## alpha-gallium nitride, (B_Ga + P_N) complex, charge +1, spin 1/2, about Cs symmetry, nucleus: Ga with 4 N at 1.93 to 2.00 Å, 4.37 Å from the atom with the most spin, mean of 2 alike
r2SCAN on HSE06 geometries results
remark: this charge is never the stable one
nuclear quadrupole coupling constant (NQCC) of gallium-69: 11.2 MHz
site spin magnetisation (Voronoi-cell integration): 0.002 electrons

## a shorted capacitor of polar (Pca21) Hf0.5Zr0.5O2 (001) between Ti-ended TiN(111) electrodes, 8 cation planes thick, ordered alloy, rock-salt TiN strained to fit the film, abrupt single-domain model, polarization counted from cubic fluorite, polarized from bottom to top, with one added H atom between cation planes 3 and 4 from the bottom, one per 79 Å², neutral cell, planes counted from the interface that the polarization points away from
r2SCAN+rVV10 results
remark: not checked against measurements; the film became distorted at an interface
mean Bader charge per cation in cation plane 7: 2.53 e
mean Bader charge per cation in cation plane 8: 1.95 e